Computed values

At the DFT-PBEsol level, the RhLaSr2 (11-20) surface (space group R3m) (10.4 Å film) shows a DOS near E_F (about ±0.2 eV) of 0.857 states/eV per atom.
At the DFT-PBEsol level, Ga_{Si} in Hf3Si2 (space group P4/mbm) (1 in 12) shows a DOS near E_F (about ±0.4 eV) of 0.662 states/eV per atom.
At the DFT (r2SCAN) level, the (010) surface of HfNbCoSi2 (space group C2/m) (3.8 Å film) shows a DOS near E_F (about ±0.2 eV) of 0.858 states/eV per atom.
At the DFT-PBEsol level, neutral Ca_{Zn} in ZnPt4Ca2Si3 (space group P-4m2) (40-atom cell, from the pure elements) shows a formation energy E_f of 0.58 eV.
According to DFT (r2SCAN), the AlGaInP3 (1 1 0) surface (space group Cmc21) (11.6 Å film) has an E_surf of 0.77 J m⁻².
At the hybrid DFT (HSE06) level, Sn3Br2I4 (space group P-3m1) shows a calculated maximum gap around the Fermi energy of 2.264 eV and a calculated ε(lowest unoccupied) − ε(highest occupied) of 2.264 eV.
According to hybrid DFT (HSE06), neutral v_{Au} (12-fold site) in Al2Au3 (space group R-3m) (35-atom cell) has a DOS near E_F (about ±0.4 eV) of 0.271 states/eV per atom.
According to PET-OMat-S (machine-learned potential), Ni4Ir4Zr3Hf (space group Cm) has an incompressibility of 188 GPa.
According to DFT (r2SCAN), an ultrathin sheet of TiP2O6F2 (space group P-3m1) (1 layer) has a hole effective mass m_h* harmonically averaged over directions of 1.283 m_0.
At the DFT (r2SCAN) level, SnMnSe4 (space group P2/m) (remark: doubtful: it includes the strain energy of another functional's geometry) shows an E_f of -0.51 eV/atom.
According to hybrid DFT (HSE06), the (100) surface of BaZnAl3 (space group I-4m2) (6.7 Å film) has a DOS near E_F (about ±0.2 eV) of 0.507 states/eV per atom.
According to DFT (r2SCAN), neutral Pt_{Pd} in PdPt4MnAs (space group P4/mmm) (28-atom cell) has a DOS near E_F (about ±0.4 eV) of 0.386 states/eV per atom, a spin polarization near the Fermi level of 21.79 %, a cell spin magnetic moment of 18.67 μB and a maximum site-projected spin moment of 4.279 μB.
At the hybrid DFT (HSE06) level, La_{Y} in Al4Pt3IrY2 (space group P-4m2) (1 in 8) shows a DOS near E_F (about ±0.4 eV) of 0.446 states/eV per atom.
According to DFT-PBEsol, neutral v_{Hf} (site 1 of 3) in Zr4Hf3CN6 (space group P1) (28-atom cell, from the pure elements) has a formation energy E_f of 3.13 eV.
According to mBEEF, the Y2RbCsSe4 (11-20) surface (space group P-6m2) (6.3 Å film) (remark: doubtful: it includes the strain energy of another functional's geometry) has an E_surf of 0.54 J m⁻².
According to DFT (LDA), B substituting for Ga (next to 4 As) in Ga2Al4As5Sb (space group R3) (1 in 8) (remark: doubtful: it includes the strain energy of another functional's geometry) has a substitution energy E_sub of 1.79 eV.